DFT results

TASK predicts that W on Ga's site near the interface of amorphous SiO2 on β-Ga2O3(-201) (2.6 Å into the β-Ga2O3 from interface 1) (remark: one site in one model) has a thermodynamic transition level ε(+3/+2) relative to the β-Ga2O3 VBM of 1.20 eV, a thermodynamic transition level ε(+2/+1) relative to the β-Ga2O3 VBM of 2.30 eV and a thermodynamic transition level ε(+1/0) relative to the β-Ga2O3 VBM of 3.26 eV.